DFT results

compound & symmetry & method & shear modulus [GPa] & Young's modulus [GPa] & measured \\
\hline
orthorhombic W$_3$Be$_4$B$_4$ & #71 & r2SCAN & 197 & 475 & - \\
PbVO3 & P4mm & r2SCAN & 45 & 109 & - \\
cubic Fe$_3$CrO$_6$ & #206 & r2SCAN+U & 88 & 231 & - \\
rhombohedral InSbTe$_3$ & #160 & r2SCAN+rVV10 & 11 & 29 & - \\
half-Heusler LiMgBi & - & r2SCAN+rVV10 & 10 & 26 & - \\
rhombohedral SrMgZr$_3$CN$_4$ & #160 & r2SCAN & 128 & 313 & - \\
Lu2BeO4 & C2/m & r2SCAN & 128 & 319 & - \\
cubic Zn$_2$Co$_3$AlS$_8$ & #215 & r2SCAN & 60 & 153 & - \\
tetragonal Be$_6$SiC$_4$ & #115 & r2SCAN & 232 & 510 & - \\
hexagonal ThMn$_3$Au$_2$ & #191 & r2SCAN & 48 & 125 & - \\
tetragonal Ba$_4$As$_2$Te & #122 & r2SCAN+rVV10 & 20 & 50 & - \\
orthorhombic tetrairon nitride & #64 & PBEsol & 75 & 200 & Fe4N (γ', Pm-3m): Young's modulus = 159 GPa \\